Calculated properties

KGd2NbO6 (C2/m) by r2SCAN → hole mass (along b) 1.3 m_e, hole mass (at 3° from a) 3.0 m_e
cesium tantalum oxide (Cs₈Ta₆O₁₉) (No. 87) by r2SCAN → hole mass (along c) 40 m_e